Calculated properties

Calculations on Cu2VSeS3 (Cm) with vdW-DF (remark: doubtful: it includes the strain energy of another functional's geometry) yield an enthalpy of mixing ΔH_mix from the P4̄2m end members Cu₂VS₄ and Cu₂VSe₄ of -2.239 meV/atom.